First-principles data

crystal, case, method, remark, change in specific resistance relative to the clean grain boundary [fΩ m²], ASR (area-specific resistance) [fΩ m²], average reflection probability R [%], area-normalized Landauer conductance [×10¹⁵ S/m²]
Ni substituting for Sc at the Σ5 (310)[001] symmetric tilt grain boundary in L12 Al3Sc, 1.89 solute atoms per nm², r²SCAN + Landauer transport, this method missed its lab check on pure metals' clean boundaries; may not be converged, 0.42, 2.21, 56.1, 0.2538
Mg at the Σ3 (111)[1-10] symmetric tilt grain boundary (coherent twin) in fcc Cu, "substituting for Cu, 3.01 solute atoms per nm²", r²SCAN + Landauer transport, this method missed its lab check on pure metals' clean boundaries; the solute hardly binds there; the solute's site lies off the boundary plane; may not be converged, 0.017, 0.0421, 4.49, 1.066
magnesium at a Σ5 (001) twist grain boundary in face-centered cubic iridium, "substitutional solute on the Ir site, 2.71 atoms nm⁻²", r²SCAN + Landauer transport, this method missed its lab check on pure metals' clean boundaries; may not be converged, 0.224, 0.827, 62.6, 0.7570
"Ti dopant at a symmetric tilt grain boundary in bcc Mo (Σ17, boundary plane (530), rotation axis [001])", "substitutional solute on the Mo site, 1.15 atoms nm⁻²", LAK + Landauer transport, the same calculation in r2SCAN missed its lab check on pure metals' clean boundaries; the solute hardly binds there; the solute's site lies off the boundary plane; may not be converged, 0.065, 1.00, 53.6, 0.5354
Mg-decorated Σ9 (114)[1-10] symmetric tilt grain boundary in bcc W, "substitutional solute on the W site, 2.35 atoms nm⁻²", PBEsol + Landauer transport, the same calculation in r2SCAN missed its lab check on pure metals' clean boundaries; the functionals differ widely on the added resistance; may not be converged, 0.1, 1.32, 55.7, 0.4215
Sn substituting for Al at the (211) twin boundary in θ-CuAl2, 1.36 solute atoms per nm², PBEsol + Landauer transport, the same calculation in r2SCAN missed its lab check on pure metals' clean boundaries; may include another fault beside the boundary; may not be converged, 0.005, 0.872, 46.2, 0.5303